{"compound": "SrY4Se5", "space_group": "R-3m", "system": "neutral Se vacancy (site 1 of 3), 30-atom cell, from the pure elements", "method": "TM", "remark": "doubtful: it includes the strain energy of another functional's geometry", "defect formation energy [eV]": 4.02}